First-principles data

crystal & symmetry & system & method & substitution energy [eV] \\
\hline
lanthanum tantalate & Cmc21 & cadmium substitutional on tantalum (Cd_Ta), 1 out of 4 & r2SCAN+D3(BJ) & 12.2 \\